Calculated properties

Formula & Symmetry & lab value & Method & Remark & Formation energy [eV per atom] \\
\hline
tetragonal NbCo$_3$Ni$_2$ & P4/mmm, No. 123 & - & MACE-MPA-0 (machine-learned potential) & - & 0.09 \\
rock-salt germanium monosulfide & - & GeS (orthorhombic, Pnma): formation enthalpy -69 kJ/mol & r²SCAN & doubtful: it includes the strain energy of another functional's geometry & -0.17 \\
hexagonal ScPdGa & P$\bar{6}$2m, No. 189 & - & GGA-PBEsol & - & -0.90 \\
PdNi6Au2In3 & P3m1 & - & GGA-PBEsol & - & -0.01 \\
trigonal FeCo$_9$Ni$_2$ & P3m1, No. 156 & - & LDA & doubtful: it includes the strain energy of another functional's geometry & 0.02 \\
tetragonal ordered PbS$_{0.5}$Se$_{0.5}$ & P4/mmm, No. 123 & - & r²SCAN & - & -0.67 \\
trigonal Sn$_3$S$_4$Te$_2$ & P$\bar{3}$m1, No. 164 & - & LDA & doubtful: it includes the strain energy of another functional's geometry & -0.31 \\
hexagonal Y$_2$Cu$_2$Te & P$\bar{6}$m2, No. 187 & - & GGA-PBEsol & - & -0.71 \\
tetragonal TiRu$_2$Ni & I$\bar{4}$m2, No. 119 & - & SevenNet-0 (machine-learned potential) & - & -0.31 \\
monoclinic Al$_5$Te$_6$ & C2/m, No. 12 & - & GGA-PBEsol & - & -0.31 \\
WCo2Zn & P4/mmm & - & rMS-RPBEl & - & 0.02 \\
Nb3VMoC5 & Cm & - & PET-OMat-S (machine-learned potential) & - & -0.36 \\